Computed values

Cu2GaAsSe4 (space group I-42m) was studied in DFT (PBEsol), where its volume equals 22.6 Å³ per atom.
Within EAM (force field), intermetallic TaAuAg (space group P4/nmm) is found to have a volume of 17.5 Å³ per atom.
intermetallic MgPtIn (space group I4mm) was studied in DFT (PBEsol), where its volume equals 17.7 Å³ per atom.
Within MACE-MPA-0 (machine-learned potential), scandium titanium tin nitride (Sc2Ti2Sn2N) (space group I4/mmm) is found to have a volume of 18.9 Å³ per atom.
europium oxyfluoride (space group R-3m) was studied in r2SCAN meta-GGA, where its volume equals 14.0 Å³ per atom.
Within PET-MAD-S 1.6 (machine-learned potential), intermetallic YAu2 (space group I4/mmm) is found to have a volume of 21.0 Å³ per atom.
scandium bismuth selenide (ScBiSe3) (space group P21/m) was studied in HSE06 hybrid DFT, where its volume equals 28.7 Å³ per atom.
Within PET-OMat-S (machine-learned potential), Mg2InCuAl3Ge2 (space group Amm2) is found to have a volume of 18.5 Å³ per atom.
Within DFT (PBEsol), intermetallic Ta2Nb4MoW5 (space group Cm) is found to have a volume of 16.4 Å³ per atom.
intermetallic Pd9Sn2Pb (space group P-3m1) was studied in r2SCAN meta-GGA, where its volume equals 16.4 Å³ per atom.
Y4HfC4N (space group I4/m) was studied in PET-OMat-S (machine-learned potential), where its volume equals 15.2 Å³ per atom.
Within DFT (PBEsol), intermetallic RuNi4Al5 (space group P4/mmm) is found to have a volume of 12.1 Å³ per atom.